First-principles data

ZrIrPt2 [P4/mmm] by r2SCAN meta-GGA => shear modulus 127 GPa, Young's modulus 327 GPa